Simulation summary

vdW-DF-C09 gives Nb₁₂InAl₃ [#47] (+1.5% uniaxial strain along [010]) (remark: doubtful: the average over energy may be far from the value at the Fermi level itself, and can even change the other way) a density of states within about 0.4 eV of the Fermi level of 1.195 states/eV per atom. LDA predicts that Rb₄HfS₄ [#121] (at 4 GPa) has a volume of 31 Å³/atom. SOGGA gives PrAuO3 [R-3c] (on the lattice of PrCuO3) a net magnetic moment of 0.4 μB/atom. r²SCAN predicts that NbSe [P63/mmc] (on the lattice of NbS) has an elastic constant C13 of 243.7 GPa, an elastic constant C33 of 485.0 GPa, an elastic constant C44 of 244.1 GPa, a Poisson's ratio (Hill average) of 0.313, a longitudinal speed of sound in a polycrystal of 6.877 km/s and a transverse speed of sound in a polycrystal of 3.590 km/s. r²SCAN predicts that MoRuIrO₆ [#164] (at 4 GPa) has a density of states within about 0.4 eV of the Fermi level of 0.263 states/eV per atom, a spin polarisation near the Fermi level of -7.76 % and a largest spin moment on one atom of 1.774 μB. MACE-MPA-0 (machine-learned potential) predicts that Hf₂AlN [#160] has a volume of 16 Å³/atom. rev-vdW-DF2 predicts that Hf₂TiS₆ [#12] (on the lattice of Hf2TiSe6) has a calculated band gap of 0.6 eV. r²SCAN+D3(BJ) gives MgCdSn₄O₆ [#6] (+2% biaxial strain in the (001) plane, other dimensions held) a mean distance to the nearest neighbour of 2.095 Å, a shortest distance from Mg to its first shell of neighbours of 1.944 Å and a longest distance from Mg to its first shell of neighbours of 2.058 Å. HSE gives DySnO [P4/nmm] (remark: not the ground state) a net magnetic moment of 1.7 μB/atom. GGA-PBEsol predicts that Co₄SiGe [#26] has a bulk modulus of 233 GPa. HSE gives Rb₂ZrI₃Br₃ [#166] (at 3 GPa) a calculated band gap of 2.5 eV. rev-vdW-DF2 predicts that MnRh₃Ga₂ [#164] (spins parallel) has a largest spin moment on one atom of 3.568 μB. r²SCAN predicts that LaTaN2O [Fmmm] (+0.5% biaxial strain in the (100) plane) has an energy relative to the unstrained cell of 0.942 meV/atom and a mean in-plane stress, positive in tension of 2.542 GPa. GGA-PBEsol predicts that Zr₃Co₃Zn₂Hg [#38] (-4.5% biaxial strain in the (001) plane, other dimensions held) has a density of states within about 0.4 eV of the Fermi level of 0.785 states/eV per atom, a spin polarisation near the Fermi level of -1.39 %, a largest spin moment on one atom of 0.182 μB, an energy relative to the unstrained cell of 72.05 meV/atom and a mean in-plane stress, positive in tension of -18.50 GPa. GGA-PBEsol gives Mn₇Al₂O₆ [#12] a volume of 11 Å³/atom. GGA-PBEsol predicts that trirutile MgBi₂O₆ (-1% biaxial strain in the (001) plane) has a volume of 13 Å³/atom.